{"compound": "LaAg₃Sb₂", "space_group": "P4/nmm", "method": "r2SCAN+rVV10", "net magnetic moment μ [μ_B/atom]": 0.00}
{"compound": "ordered MnGa₀.₅Al₀.₅", "space_group": "I4/mmm", "method": "r²SCAN", "ΔHf [eV/atom]": -0.28}
{"compound": "full-Heusler Fe2TiGe", "space_group": "Fm-3m", "method": "r²SCAN", "ΔHf [eV/atom]": -0.29}
{"compound": "AlSn₃Sb₃", "space_group": "P3̄m1", "method": "r2SCAN+rVV10", "ΔHf [eV/atom]": 0.04}
{"compound": "Co₃Ni₄Pt", "space_group": "Amm2", "method": "r²SCAN", "net magnetic moment μ [μ_B/atom]": 1.18}
{"compound": "ordered InAs₀.₇₅P₀.₂₅", "space_group": "P4̄3m", "method": "r2SCAN+rVV10", "ΔHf [eV/atom]": -0.35}
{"compound": "Al₂SeF₄", "space_group": "C2/m", "method": "r2SCAN+rVV10", "ΔHf [eV/atom]": -3.17}
{"compound": "Cu₂ZnMn(AsO₄)₂", "space_group": "C2/m", "method": "r2SCAN+U", "compression modulus [GPa]": 130}
{"compound": "VAu5BeSb3", "space_group": "P4/m", "method": "r2SCAN+rVV10", "average volume per atom [Å^3/atom]": 18.6}
{"compound": "CdSc₂S₄", "space_group": "Cmcm", "method": "HSE06", "calculated band-gap energy [eV]": 1.87, "measured": "CdSc2S4 (spinel, Fd-3m): optical gap = 2.3 eV (optical absorption)"}
{"compound": "Fe₇Ir₂", "space_group": "P3̄m1", "system": "double counting: fixed, bands: pbesol, kelvin: 600", "method": "PBEsol+DMFT at 600 K with a fixed double counting", "relative DMFT spectral weight of the magnetic ions at the poorer gap edge (taken as 0 for no gap or a gap set by a wide band) [%]": 0.00, "DMFT average long-lived local moment per Fe atom [Bohr magnetons]": 2.24}
{"compound": "CeFe₃CoGe", "space_group": "P3m1", "method": "r2SCAN+rVV10", "ΔHf [eV/atom]": -0.09}